Calculated properties

Compound & Space group & Case & Theory & Result \\
\hline
Pt3S2Se2Te2 & C2/m & - & r2SCAN+D3(BJ) & electronic density of states near the Fermi level (within about 0.4 eV) 0.232 states/eV per atom \\
calcium silver germanide Ca3Ag2Ge4 & C2/m & Ge-site Ga (Ga_Ge) (3-fold site), 1/12 substitution & PET-OMat-S (machine-learned potential) & substitution energy 0.05 eV \\